First-principles data

* monoclinic ordered InAs₀.₄Sb₀.₆ (110) [C2/m, #12], 7.8 Å film: GGA-PBEsol work function 4.3 eV